Computed values

Within r²SCAN, Zr6RuSe (P-1) is found to have an enthalpy of formation of -0.36 eV/atom. orthorhombic Zr₆FeGa₅ (Immm, orthorhombic) was studied in HSE06 (remark: doubtful: it includes the strain energy of another functional's geometry), where its enthalpy of formation equals -0.47 eV/atom. rhombohedral Hg₄Zn₃Te₇ (R3m, rhombohedral) (ordering with R3m symmetry, 43% of pairs unlike) was studied in PET-OMAD-S (machine-learned potential), where its enthalpy of formation equals -0.23 eV/atom. trigonal AuCu₄In₃ (P3m1, trigonal) was studied in PBEsol, where its enthalpy of formation equals 0.17 eV/atom. AgZrPd2 (P63/mmc) was studied in HSE06, where its enthalpy of formation equals -0.51 eV/atom. Within LDA, trigonal NaMgSbCl₆ (P312, trigonal) (remark: doubtful: it includes the strain energy of another functional's geometry) is found to have an enthalpy of formation of -1.58 eV/atom. trigonal Nb₂RhCu₃Al₂ (P3m1, trigonal) was studied in PET-OMat-S (machine-learned potential), where its enthalpy of formation equals -0.23 eV/atom. Within OFR2, YCoMn (Pmma) (remark: doubtful: it includes the strain energy of another functional's geometry) is found to have an enthalpy of formation of 0.03 eV/atom.